* CH$_3$CH(CH$_3$)OH adsorbed on the (0001) face of ruthenium after preadsorption of 1.9 C5H4CH3 groups per nm², surface cell area 1.59 nm²: r2SCAN+rVV10//rev-vdW-DF2 (remark: the same calculation in rev-vdW-DF2 missed its lab check on clean surfaces; the clean surface's cell may differ in width) shift in adsorption energy vs. the clean surface (positive if weaker) 0.15 eV